Computed values

| compound | system | theory | remark | result |
|---|---|---|---|---|
| AlI<sub>3</sub>* → AlI<sub>2</sub>* + I* on Al-precovered Al/Sc-terminated Al<sub>3</sub>Sc(111) (16.4 Al/nm²) | 1.16 nm² cell | harmonic transition-state theory on r2SCAN+rVV10//rev-vdW-DF2 | the same calculation in rev-vdW-DF2 missed its lab check on clean surfaces' barriers; the surface itself rearranges; counts from the reactant's rearranged layer; may be too fast, as any rise to the separated fragments isn't counted | base-10 logarithm of the reactive sticking coefficient at 300 °C 0.0 |
| the reaction CHOH* → CH* + OH* on Al/Cu-terminated η2-CuAl(001) (axes b < c < a) | - | rev-vdW-DF2 | not checked against measurements | ΔE<sub>rxn</sub> (species adsorbed separately) -1.46 eV |
| α-cristobalite SiO2(101) with 4.9 single silanols per nm² | band of the rock of CH3 bonded to C (the lower in wavenumber of 2 such; 2 modes per cell) at the reacting site after the step O-H* + Hf(MeCp)2Me(OMe) → O-Hf(MeCp)2Me* + MeOH, 1.6 nm² cell | rev-vdW-DF2 | such values missed their lab check in r2SCAN+rVV10; the product may have lower forms | ω<sub>harm</sub> (intensity-weighted mean) 963 cm^-1 |
| the aqueous cleavage of the Si-Si bond of SiH(SiH3)2-SiH3 (a cluster model of silicon) by HF | 1 further explicit water, etchant at 1 mol/L, associative path | ωB97M-V/SMD//B3LYP-D4 | this method missed its lab check | effective activation Gibbs energy at 25 °C (maximum rise above the lowest preceding minimum, reactants included) 159.6 kJ/mol; log10 of the pseudo-first-order Eyring rate constant per bond in s⁻¹ at 25 °C and 1 mol/L etchant -15.2; Eyring log(k<sub>2</sub>/M⁻¹ s⁻¹) per bond at 25 °C and infinite dilution -15.2 |
| amorphous HfO<sub>2</sub> with a surface OH density of 6.7 nm⁻² | N atom (bonded to 2 C and Mo, and to Hf of the surface) of intact adsorbed Mo(NMe2)4, coverage 0.84 per nm² | HSE06 ΔSCF on r2SCAN+rVV10 geometries | not checked against measurements; one small patch, and a learned potential made the glass; a lower magnetic state wasn't used; at best metastable, as a reacted form is lower | N 1s binding energy shift with respect to N bonded to 2 C and Mo in vapour-phase Mo(NMe2)4 -0.84 eV |
| otherwise adsorbate-free Si(001)(2×1) whose topmost atomic layer is Ge | reaction CH2* → CH* + H* (decomposition of an adsorbed fragment; the group's H moves to a surface Ge atom that is three or more bonds from its site) bridging neighbouring atoms of two dimers in one row (Ge and Ge), 2.36 nm² cell | HSE06-D3(BJ)//r2SCAN+rVV10 | not checked against measurements; a state with two lone dangling bonds may have a lower, spin-polarized form; the surface rearranged as it relaxed | ΔE<sub>rxn</sub> 1.64 eV |
| adsorbed AlI<sub>3</sub> on Al-terminated NiAl(100) | - | rev-vdW-DF2 | some starts fell apart, so it may be short-lived | ΔZPE of adsorption -0.01 eV; net Bader charge of the adsorbate -1.61 e; work function shift on adsorption at 1 adsorbate per 1.0 nm² -0.01 eV; top harmonic vibrational frequency of the adsorbed species 262 cm^-1 |
| Hf<sub>0.5</sub>Zr<sub>0.5</sub>O<sub>2</sub> on Si(001) with an interfacial SiO<sub>2</sub> layer | O atom (bonded to 1 Hf at 2.01 Å and 2 Zr at 2.18 to 2.20 Å; 2.7 Å from the defect's centre; 1.9 Å into the amorphous Hf0.5Zr0.5O2 from the SiO2/Hf0.5Zr0.5O2 interface nearest the channel's lower face) at an O vacancy (charge 0; 2.8 Å into the amorphous Hf0.5Zr0.5O2 from the SiO2/Hf0.5Zr0.5O2 interface nearest the channel's lower face) in a stack | PBEsol ΔSCF on HSE06 geometries | atoms' shifts narrowly missed their lab check; one small model of the interface; a final state kept from drawing electrons into an empty level; includes this model's interface dipole | ΔE<sub>B</sub>(O 1s) relative to the average inside the defect-free amorphous SiO<sub>2</sub> on the upper channel surface -1.78 eV; initial-state ΔE<sub>B</sub> of O 1s relative to the mean line in amorphous SiO<sub>2</sub> on the channel's upper surface without the defect -0.27 eV; final-state (screening) part of the O 1s shift relative to the mean line inside the amorphous SiO<sub>2</sub> on the channel's upper face without the defect -1.51 eV |